{"compound": "O2Ta", "space_group": "P-3m1", "method": "rVV10", "lowest optical phonon at the zone centre (negative if imaginary) [cm⁻¹]": 299.3}
{"compound": "InN2Sc", "space_group": "R-3m", "method": "PBEsol", "static permittivity": 42.4}
{"compound": "Al2In3N5", "space_group": "I-4m2", "method": "PET-OMat-S (machine-learned potential)", "lowest optical phonon at the zone centre (negative if imaginary) [cm⁻¹]": 85.45}
{"compound": "Au2Cr", "space_group": "P6_3/mmc", "method": "HSE06", "remark": "not the ground state", "calculated band gap [eV]": 0.00}